DFT results

Rb3AcPu2O9 (P-3m1) by DFT-r2SCAN -> electron DOS effective mass 12 m_e, N_c at 300 K 1e+21 cm⁻³, E(next same-spin CB) − E(lowest CB) 0.00 eV, valence-band hole effective mass 6.6 m_e, hole density-of-states effective mass 7.7 m_e, N_v at 300 K 5.3e+20 cm⁻³
SmPmK2S4 (P2/m) by r2SCAN+rVV10 -> electron DOS effective mass 1.2 m_e, N_c at 300 K 3.4e+19 cm⁻³, E_CB2 − E_CB1 0.01 eV, valence-band hole effective mass 0.90 m_e, hole density-of-states effective mass 1.7 m_e, N_v at 300 K 5.5e+19 cm⁻³
C11H15N5O6 (P21) by r2SCAN+rVV10 -> electron DOS effective mass 7.4 m_e, N_c at 300 K 5.1e+20 cm⁻³, E_CB2 − E_CB1 0.00 eV, valence-band hole effective mass 10 m_e, hole density-of-states effective mass 6.5 m_e, N_v at 300 K 4.2e+20 cm⁻³
K2SrZn2H8 (R-3m) by DFT-r2SCAN -> electron DOS effective mass 1.5 m_e, N_c at 300 K 4.5e+19 cm⁻³, E_CB2 − E_CB1 0.00 eV, valence-band hole effective mass 2.0 m_e, hole density-of-states effective mass 9.6 m_e, N_v at 300 K 7.4e+20 cm⁻³